Computed values

Crystal; Space group; Method; Result
NaCaMnH6; F-43m; r2SCAN+rVV10; net magnetization 0.00 μB per atom
FeMo4Ta5; No. 123; r2SCAN meta-GGA; "shear modulus G 82 GPa; modulus of elasticity 219 GPa"